With r2SCAN, we obtain for In8GaSn6 in R-3 a D(EF) of 0.40 per eV per atom. Calculations on Cs6Fe3Br14 in P1 with r2SCAN+U+rVV10 yield an average Bader volume per Cs atom of 38.5 Å³, an average Bader volume per Fe atom of 12.5 Å³ and an average Bader volume per Br atom of 41.8 Å³. With r2SCAN + SOC, we obtain for Rb2NbO2F3 in Pnma a hole-band spin splitting of 0.00 meV, a VB spin-splitting coefficient α of 0.00 eV Å, a spin splitting ΔCB of 0.00 meV and a coefficient α of the linear-in-k spin splitting in the conduction band of 0.00 eV Å. Calculations on Ba2RhO4 in I4/mmm with r2SCAN yield a width of the energy range where the principal components of Re ε differ in sign of 0.79 eV and an average interband dielectric loss factor ε″ over the 800–2500 nm band of 0.60. With HSE06, we obtain for Cu2NiPS4 in I-4 a computed band-gap energy of 1.42 eV. Calculations on GdCuAl in P-62m with r2SCAN yield a number of electrons in occupied 5d states per Gd atom of 2.3, an EF-referenced center of mass of the occupied Gd 5d partial DOS of -2.14 eV, a number of electrons in occupied 4f states per Gd atom of 7.0, an EF-referenced center of mass of the occupied Gd 4f partial DOS of -5.14 eV, a number of electrons in occupied 3d states per Cu atom of 9.7 and an EF-referenced center of mass of the occupied Cu 3d partial DOS of -3.40 eV. With r2SCAN+rVV10, we obtain for C8H26Br6O4S4Te in P-1 a shortest H–O distance of 1.07 Å, a shortest C–H distance of 1.09 Å, a shortest O–S distance of 1.53 Å and a shortest Te–Br distance of 2.70 Å. With r2SCAN, we obtain for Mg2Hf3Zn2 in Cmmm an interband contribution to ε2 at 0.5 eV of 73, an interband contribution to ε2 at 0.75 eV of 60, an interband contribution to ε2 at 1 eV of 54, an interband contribution to ε2 at 1.25 eV of 49, an interband contribution to ε2 at 1.5 eV of 38 and an interband contribution to ε2 at 2 eV of 26. Calculations on CaYAsSe in R3m with r2SCAN+rVV10 yield a shear modulus μ of 45.1 GPa, a Young's modulus E of 109 GPa, a Poisson's ratio σ of 0.22, a calculated density of 4.63 g/cm^3, a B of 64.0 GPa and an elastic anisotropy index Aᵁ of 0.29. Calculations on LaTa2Ru2 in I4/mmm with r2SCAN yield an average Bader volume per La atom of 22.0 Å³, an average Bader volume per Ta atom of 16.8 Å³ and an average Bader volume per Ru atom of 24.4 Å³. With r2SCAN, we obtain for Sr2PdAu in P2_1/m a computed band-gap energy of 0.00 eV. Calculations on La2Fe2B2C in C2/m with r2SCAN (remark: metallic, and in good metals electrons carry most of the heat) yield a bulk-to-shear modulus ratio of 2.10, a longitudinal wave velocity of 4.88 km s⁻¹, a shear-wave speed cs of 2.63 km s⁻¹, an average speed of sound of 2.94 km s⁻¹, a TD of 352 K and an amorphous limit of the lattice thermal conductivity of 0.91 W m⁻¹ K⁻¹. Calculations on PtCu4Au2 in I4/mmm with r2SCAN yield an electric field gradient Vzz at Cu of 2.73 ×10²¹ V/m², a copper electric field gradient (EFG) asymmetry parameter of 0.99, an absolute value of eQV_zz/h at the copper nucleus of 14.5 MHz and a highest ν_NQR(Cu) of 8.38 MHz. Calculations on CrPd9Sb2 in P4/mmm with r2SCAN yield a formation energy per atom of -0.30 eV atom⁻¹. Calculations on TlCrS2 in R3m with r2SCAN yield a Nv at 300 K of 1.2e+19 per cm³, a VB1–VB2 splitting in the spin channel of the VBM of 0.70 eV and a splitting between the highest spin-up and highest spin-down valence states of 0.08 eV. Calculations on Cu2Ga in P-62m with r2SCAN yield an average Bader volume per Cu atom of 12.2 Å³ and an average Bader volume per Ga atom of 13.2 Å³. Calculations on Tl5Np2Cl12 in P1 with r2SCAN+U yield a shortest Np–Cl distance of 2.54 Å and a shortest Tl–Cl distance of 2.92 Å. Calculations on Ca3MgSn12 in P4/mmm with r2SCAN yield a number of electrons in occupied 5s states per Sn atom of 1.7, an EF-referenced center of mass of the occupied Sn 5s partial DOS of -6.85 eV, a number of electrons in occupied 5p states per Sn atom of 2.7 and an EF-referenced center of mass of the occupied Sn 5p partial DOS of -3.00 eV. Calculations on Ti2Zn3Al3 in Pmmm with r2SCAN yield a bulk modulus of 116 GPa. Calculations on LaMoO4Cl in C2/m with r2SCAN yield an absolute value of eQV_zz/h at the molybdenum nucleus of 3.83 MHz, a highest ν_NQR(Mo) of 1.14 MHz, an electric field gradient Vzz at Cl of 2.70 ×10²¹ V/m², a chlorine electric field gradient (EFG) asymmetry parameter of 0.34, an absolute value of eQV_zz/h at the chlorine nucleus of 5.33 MHz and a highest ν_NQR(Cl) of 2.72 MHz. With r2SCAN, we obtain for Ag3Zn8 in C2/m an average Bader volume per Ag atom of 17.7 Å³ and an average Bader volume per Zn atom of 13.8 Å³. Calculations on LiYMgCl6 in P-31c with r2SCAN shifted to the HSE06 gap yield a direct absorption edge (α = 1 μm⁻¹) of 6.39 eV, a computed absorption onset energy minus bandgap of 0.20 eV, a direct absorption edge (α = 10 μm⁻¹) of 6.59 eV, a direct absorption coefficient at 589 nm of 0.00 per μm and an ideal solar cell efficiency for a 0.5 μm thick absorber with direct absorption only of 0.0 %. Calculations on CsNiUTe3 in Cmcm with r2SCAN+rVV10 yield a D(EF) of 0.28 per eV per atom. Calculations on SmAgS2 in P4_32_12 with r2SCAN yield an atomic volume of 24.0 Å^3/atom.